Calculated properties

Compound & Symmetry & Functional & Volume [Å³/atom] \\
\hline
CaIn2GeO6 & R-3, No. 148 & AM05 & 13.6 \\